tetragonal YSi2(103) on top of orthorhombic Sn2S3(001) by r²SCAN+rVV10 with HSE06 band edges (remark: this method failed a lab check: a barrier's change between two metals on one substrate) => n-type Schottky barrier 0.23 eV, p-type Schottky barrier 1.00 eV
ScCo2/Ge(001) by r²SCAN with HSE06 band edges (remark: this method failed its lab check) => n-type Schottky barrier 0.29 eV, p-type Schottky barrier 0.36 eV
amorphous Al1O1.29N0.14 on GaAs by r²SCAN with hybrid band edges (remark: a learned potential made the glass; this method failed its lab check) => electron tunneling barrier 2.132 eV, hole tunneling barrier 3.115 eV
rutile RuO2(100) on top of β-Ba2TiO4(10-1) by r²SCAN+rVV10 with HSE06 band edges (remark: this method failed a lab check: a barrier's change between two metals on one substrate) => n-type Schottky barrier 3.42 eV, p-type Schottky barrier 2.34 eV
ErGa2/AlGaN2(000-1) by r²SCAN with HSE06 band edges (remark: this method failed its lab check; 4f levels left out) => n-type Schottky barrier 2.56 eV, p-type Schottky barrier 1.62 eV
Au(001)/β-Ga2O3(100) contact with Pt substituted for Au at the interface, 2.83×10¹⁴/cm² by r²SCAN (remark: an idealized interface; this method failed its lab check on Si and Ge) => Schottky barrier height for electrons 0.18 eV, valence-band Schottky barrier 2.85 eV
bcc V(111) on top of hexagonal WS2(0001) by r²SCAN+rVV10 with HSE06 band edges (remark: this method failed a lab check: a barrier's change between two metals on one substrate) => n-type Schottky barrier 0.63 eV, p-type Schottky barrier 0.88 eV
Au5Sn/ZnO(000-1) by r²SCAN with HSE06 band edges (remark: this method failed its lab check) => n-type Schottky barrier 0.14 eV, p-type Schottky barrier 2.36 eV
C15 ZrW2(110) on top of cubic GaP(110) by r²SCAN+rVV10 with HSE06 band edges (remark: this method failed a lab check: a barrier's change between two metals on one substrate) => n-type Schottky barrier 1.58 eV, p-type Schottky barrier 0.63 eV
bcc Cr(100) on top of rhombohedral InSe(0001) by r²SCAN+rVV10 with HSE06 band edges (remark: this method failed a lab check: a barrier's change between two metals on one substrate) => n-type Schottky barrier 0.77 eV, p-type Schottky barrier 0.35 eV
HfW2/Ge(110) by r²SCAN with HSE06 band edges (remark: this method failed its lab check) => n-type Schottky barrier 0.47 eV, p-type Schottky barrier 0.18 eV
P63/mcm Nb5N6(0001) on P63/mmc BaAgP(0001) by r²SCAN+rVV10 with HSE06 band edges (remark: this method failed a lab check: a barrier's change between two metals on one substrate) => n-type Schottky barrier 0.40 eV, p-type Schottky barrier 0.33 eV
Y3Si5/InAlP2(001) by r²SCAN with HSE06 band edges (remark: this method failed a lab check: a barrier's change between two contacts on one III–V crystal; this method failed a lab check: a barrier's change between two nitrides or other such compounds on Si or Ge) => n-type Schottky barrier 1.08 eV, p-type Schottky barrier 1.15 eV
Ni2Ga3/Ge(001) by r²SCAN with HSE06 band edges (remark: this method failed its lab check) => n-type Schottky barrier 0.53 eV, p-type Schottky barrier 0.12 eV
CrSi/Si(110), with interfacial Li by r²SCAN with HSE06 band edges (remark: this method failed its lab check) => n-type Schottky barrier 0.41 eV, p-type Schottky barrier 0.71 eV
cubic NiAl(110) on top of tetragonal CuBSe2(110) by r²SCAN+rVV10 with HSE06 band edges (remark: this method failed a lab check: a barrier's change between two metals on one substrate) => n-type Schottky barrier 1.37 eV, p-type Schottky barrier 0.97 eV